Simulation summary

- ZrN (Fm-3m), dissolved W, rich limits set by the pure elements or spontaneous vacancies, ignoring other compounds: r2SCAN (remark: not checked against measurements) equilibrium activation energy of diffusion as an interstitial, from its most stable site (Zr-rich) 8.77 eV, equilibrium activation energy of diffusion as an interstitial, from its most stable site (N-rich) 10.99 eV
- 4H-SiC (P63mc, No. 186), platinum dopant on a carbon site (Pt_C), 4H polytype, quasi-cubic (k) C site, charge +2, no free-carrier scattering, 1e20 defects/cm³: r²SCAN + T-matrix and Boltzmann transport (remark: this method missed its lab check on dopants that give free carriers; the defect's scattering is probably a little low) mean phonon-defect scattering rate from the force-constant change alone (2 THz) 0.35 ns⁻¹, mean phonon-defect scattering rate from the force-constant change alone (3 THz) 68 ns⁻¹, mean phonon-defect scattering rate from the force-constant change alone (4 THz) 12 ns⁻¹, mean phonon-defect scattering rate from the force-constant change alone (6 THz) 30 ns⁻¹, mean phonon-defect scattering rate from the force-constant change alone (8 THz) 140 ns⁻¹, mean phonon-defect scattering rate from the force-constant change alone (12 THz) 130 ns⁻¹
- gas-phase reaction Al(NHtBu)3 → Al(NHtBu)2 + NHtBu: a collision-limit estimate on PBE0-D3(BJ) (remark: not checked against measurements) log10 of an upper bound on the high-pressure rate constant in s⁻¹ (200 °C) -21.7, log10 of an upper bound on the high-pressure rate constant in s⁻¹ (300 °C) -14.2, log10 of an upper bound on the high-pressure rate constant in s⁻¹ (400 °C) -8.9
- fluorine interstitial (F_i) in amorphous In-Ga oxide with In:Ga = 1:2, at a site where it rests at charge -1 as a fluoride ion, with F bonded to In at 2.10 Å, In at 2.10 Å, Fermi level at the conduction band minimum, against ½F2: HSE06 (relaxed in HSE06) (remark: a learned potential made the glass; not checked against measurements; one site in one model) formation energy (charge -1) -3.22 eV
- unsupported (001) slab of rutile TiO2 (space group P42/mnm) containing 7 cation layers, bare: LDA on r²SCAN+rVV10 geometries (remark: not checked against measurements; these methods wrongly put other TiO2 phases below rutile) energy relative to the bulk rutile (P42/mnm) phase 681.2 meV per cation
- gaseous AlF3, name: aluminium trifluoride: ωB97M-V//ωB97X-D3(BJ) Al 3s share of the extra electron's orbital in the relaxed anion 46 %, Al 3p share of the extra electron's orbital in the relaxed anion 27 %, F 2p share of the extra electron's orbital in the relaxed anion 13 %, share of the extra electron's orbital in the relaxed anion that lies outside the free atoms' occupied shells 13 %, root-mean-square radius of the extra electron's orbital in the relaxed anion 1.9 Å
- wurtzite-type GaN with beryllium substituted on 8.33% and titanium on 8.33% of the cation sites, stress-free, one quasi-random Ga40Be4Ti4N48 cell: HSE06 (remark: the same calculation in r2SCAN+rVV10 missed its lab check) optical permittivity perpendicular to c 5.30, optical permittivity along c 5.52
- transfer of the cyclo-CCHCHCHCH ligand from the Rh adatom of Rh(cyclo-CCHCHCHCH)* to the Rh(211) surface: rev-vdW-DF2 Rh-C distance in the transition state (breaking bond) 2.54 Å, magnitude of the transition state's imaginary frequency (rigid slab) 130 cm-1, net Bader charge on the adsorbate in the transition state -0.21 e, zero-point correction to the forward barrier 0.00 eV
- amorphous InGaZnO_x (In/Ga/Zn molar ratio 2/1/2), In atom (with a share of the trapped electrons; neighbours O at 2.12, 2.17, 2.20 and 2.25 Å; nearest metal In at 2.87 Å; 2.12 Å from the defect) at an O vacancy holding one H (charge -1; as H on metal; the missing O was bonded to 3 In; nearest metals In at 2.1 Å, In at 2.1 Å, In at 2.2 Å, Ga at 3.3 Å and In at 3.3 Å): r2SCAN (remark: such values missed their lab check, which had only other elements; a learned potential made the glass; metals trap two of the electrons, and in HSE06 such forms are almost never as stable as charge +1) quadrupole coupling C_Q of ¹¹⁵In -193 MHz, field-gradient asymmetry η 0.56
- fluorinated monoclinic HfO2(001), with 7.6 bridging F per nm², etch step *HfF2 + HF(g) → *HfF2-F + H (on 1 O) (HF splitting its H-F bond), 1.06 nm² cell: r²SCAN+rVV10 (remark: the surface is metastable, as it has a lower form) zero-point correction to the reaction energy (from the separated reactants to the product) 0.10 eV
- Si, ruthenium interstitial (Ru_i), charge 0, spin 1, about Td symmetry, nucleus: Si with 4 Si at 2.36 Å, 6.08 Å from the atom with the most spin, mean of 24 alike: r²SCAN on HSE06 geometries (remark: the isotropic part lacks core polarization) isotropic ²⁹Si hyperfine coupling a -1.16 MHz, axial ²⁹Si hyperfine coupling b (A∥ = a + 2b) -0.35 MHz
- amorphous gallium-zinc oxide (1:1 Ga:Zn), O atom (bonded to 1 Ga and 3 Zn; 3.46 Å from the defect) at interstitial H (charge -1; as a hydroxyl; nearest metals Ga at 2.5 Å, Ga at 2.5 Å, Zn at 2.5 Å, Zn at 2.6 Å and Zn at 2.8 Å): HSE06 on r²SCAN geometries (remark: such values missed their lab check; a learned potential made the glass; metals trap two of the electrons, and in HSE06 such forms are almost never as stable as charge +1) quadrupole coupling C_Q of ¹⁷O 2.68 MHz